r2SCAN run on ordered Ba0.2Sr0.8O (R-3m) finished: density = 5.25 g/cm³, energy above competing phases = 14 meV/atom, cohesive energy = 5.26 eV/atom
r2SCAN+rVV10 run on ordered Ba0.5Sr0.5TiO3 (I4mm) finished: density = 5.62 g/cm³, energy above competing phases = 10 meV/atom, cohesive energy = 6.61 eV/atom